Computed values

PBE gives cobalt substituting for nickel in NiAl (R-3m) (1-in-16 replacement) an a-axis lattice constant of 2.730 angstrom, a c of 11.70 angstrom, a ⟨dNN⟩ (dopant site, 12-fold coordination) of 2.613 angstrom and a lattice volume change on a per-atom basis of -0.135 %.